We ran PBEsol+D3 on Hg8SeTe7 [R3m] (on the lattice of Cd8SeTe7) and found that its calculated band gap is 0.00 eV.
We ran SevenNet-0 (machine-learned potential) on RuGe4 [P3121] and found that its volume is 17.7 Å³ per atom.
When Ti4CoCu8Al3 [P4/mmm] (+1.6% equibiaxial strain in (001), other strain components zero) is calculated with hybrid DFT (HSE06) (remark: doubtful: the cells may be in different spin or electronic states, so their differences needn't come from the stated change), the net magnetic moment is 0.40 μB per atom.
When RhNi4 [I4/mmm] (+2% biaxial strain in the (001) plane, other dimensions held) is calculated with DFT-PBEsol, the mean distance to the nearest neighbour is 2.495 Å, the shortest distance from Ni to its first shell of neighbours is 2.463 Å and the longest distance from Ni to its first shell of neighbours is 2.588 Å.
We ran DFT (r2SCAN) on HfTiSe4 [C2/c] (remark: doubtful: it includes the strain energy of another functional's geometry) and found that its energy relative to the C2/m order is -0.082 meV/atom.
When C4H6N4O3Se2 [P-1] is calculated with r2SCAN+D3(BJ), the volume is 11.1 Å³ per atom.
When TlAgCdS2 [P2/c] is calculated with PET-OMAD-S (machine-learned potential), the shear modulus (Hill average) is 8.18 GPa, the Young's modulus (Hill average) is 22.28 GPa, the Poisson's ratio (Hill average) is 0.362, the longitudinal speed of sound in a polycrystal is 2.401 km/s, the transverse speed of sound in a polycrystal is 1.117 km/s and the elastic Debye temperature is 128.5 K.
We ran hybrid DFT (HSE06) on Ag5Ga3 [C2/m] and found that its volume is 17.3 Å³ per atom.